{"formula": "Cl at the Mo(110)/TaN(0001) coincidence interface with N-terminated WC-type TaN", "case": "most favorable segregation site, 1 solute per 1.05 nm², supercell with 15:14 surface cells, rotation angle 0.4°, in-plane strains in TaN of 1.4% and -0.7%", "xc": "r2SCAN", "remark": "an idealized interface, with no sites tried inside the TaN", "distance from the Cl solute to the nearest Mo atom [Å]": 2.38, "distance from the Cl solute to the nearest N atom [Å]": 2.62, "net atomic charge of the Cl solute (Bader) [e]": -0.72, "atomic volume of the Cl solute (Voronoi) [Å3]": 15.0}